Computed values

| formula | space group | case | theory | remark | result |
|---|---|---|---|---|---|
| monoclinic HfO2 | P21/c | In on Hf's site next to interstitial H, net spin 1 μB at charge -1 and 0 μB at charge -2, in a metastable form at charge -1 | DFT-HSE06 | one charge is never the lowest (negative U); the pair isn't bound at some charges | charge-state transition level (-/2-) referenced to the VBM 2.89 eV; charge-state transition level (-/2-) under the CBM 2.83 eV |
| 5-atom rhodium cluster on the α-cristobalite SiO2(101) surface functionalized with 4.9 NH2 groups per nm² | - | adsorbed without reacting with the surface | r²SCAN+rVV10 | this method missed its lab check; may include a change of the surface itself; the surface is metastable, as it has a lower form; the flat form isn't level | energy change on going from the flat-lying to the heaped or upright form -0.91 eV |